Computed values

* Ag5SiTe6 in C2/m: r²SCAN+rVV10 interband part of Im ε(ω) at a photon energy of 3 eV 11, interband part of Im ε(ω) at a photon energy of 5 eV 6.6
* Fe7Ga in I4/mmm: DFT-r2SCAN interband part of Im ε(ω) at a photon energy of 3 eV 16, interband part of Im ε(ω) at a photon energy of 5 eV 5.8
* Ba3MgIn2 in P4/mmm: DFT-r2SCAN interband part of Im ε(ω) at a photon energy of 0.5 eV 50, interband part of Im ε(ω) at a photon energy of 0.75 eV 46, interband part of Im ε(ω) at a photon energy of 1 eV 24, interband part of Im ε(ω) at a photon energy of 1.25 eV 21, interband part of Im ε(ω) at a photon energy of 1.5 eV 19, interband part of Im ε(ω) at a photon energy of 2 eV 12
* LaRu2B2 in I4/mmm: DFT-r2SCAN interband part of Im ε(ω) at a photon energy of 0.5 eV 13, interband part of Im ε(ω) at a photon energy of 0.75 eV 8.6, interband part of Im ε(ω) at a photon energy of 1 eV 6.4, interband part of Im ε(ω) at a photon energy of 1.25 eV 8.6, interband part of Im ε(ω) at a photon energy of 1.5 eV 11, interband part of Im ε(ω) at a photon energy of 2 eV 13